Simulation summary

When iron platinum [Pm-3m, no. 221] is calculated with PBE (remark: not the ground state), the density of states within about 0.2 eV of the Fermi level is 1.340 states/eV per atom, the mean Fermi velocity is 3.081 10⁵ m/s, the spin polarisation near the Fermi level is -81.30 % and the largest spin moment on one atom is 3.021 μB. In experiments on FePt (CuAuI type, P4/mmm), the ordered moment is 2.8 μB (for Fe, 300 K, ordered, moment parallel to c, neutron diffraction).
We ran PBE on MnWSi2 [Amm2, no. 38] and found that its density of states within about 0.2 eV of the Fermi level is 0.655 states/eV per atom and its mean Fermi velocity is 2.587 10⁵ m/s.